Simulation summary

We ran HISS+SOC on Ta4IrCu3 intermetallic (Pmmm) (+1.5% uniaxial strain parallel to [010]) and found that its density of states within about 0.2 eV of the Fermi energy is 0.606 states/eV per atom, its ΔE vs. the undeformed cell is 1.005 meV per atom and its applied uniaxial stress (σ > 0 for tension) is 1.199 GPa.
We ran r2SCAN-L on Mg4Pt2GaSn intermetallic (P-6m2) (+1% [1-100] uniaxial strain, lateral dimensions fixed) and found that its density of states within about 0.2 eV of the Fermi energy is 0.183 states/eV per atom.
We ran DFT (PBEsol) on TaPdCuIn intermetallic (F-43m) and found that its density of states within about 0.2 eV of the Fermi energy is 0.491 states/eV per atom, its mean magnitude of the group velocity on the Fermi surface is 4.397 10⁵ m/s, its Hill-averaged shear modulus G_H is 38.93 GPa, its modulus of elasticity (Hill average) is 108.8 GPa, its c11 is 190.0 GPa and its c12 is 170.8 GPa.
When RaCr2Bi2 intermetallic (I4/mmm) ((110) plane strained biaxially by +1%) is calculated with r2SCAN meta-GGA, the density of states within about 0.2 eV of the Fermi energy is 0.501 states/eV per atom, the maximum local spin moment is 3.986 μB, the ΔE vs. the undeformed cell is 1.005 meV per atom and the mean in-plane stress σ_∥ (positive = tensile) is 0.554 GPa.